Computed values

1. orthorhombic RhNiAl2 (#65): HSE03 (remark: doubtful: it relaxed to a cell whose proportions differ from the given one's by over 8%) softest optical mode frequency at q = 0 (negative if unstable) 120.3 1/cm